r2SCAN + SOC predicts that BaAgP [P63/mmc] has a bandgap (r2SCAN, SOC included) of 0.39 eV.

r2SCAN + SOC predicts that Hg2ReO5(OH) [Cm] has a bandgap (r2SCAN, SOC included) of 2.69 eV.

r2SCAN + SOC predicts that TlSr2AtO6 [R3] has a bandgap (r2SCAN, SOC included) of 0.94 eV.

r2SCAN + SOC predicts that CaPdO3 [P21/m] has a bandgap (r2SCAN, SOC included) of 0.77 eV.

r2SCAN + SOC predicts that AgGaCr2O8 [P-3] has a bandgap (r2SCAN, SOC included) of 1.85 eV.

r2SCAN + SOC predicts that C7H11NO4S [P-1] has a bandgap (r2SCAN, SOC included) of 4.40 eV.

r2SCAN + SOC gives Na2PtO2 [Immm] a bandgap (r2SCAN, SOC included) of 1.98 eV.

r2SCAN + SOC predicts that Ba2B2O5 [P21/c] has a bandgap (r2SCAN, SOC included) of 4.39 eV.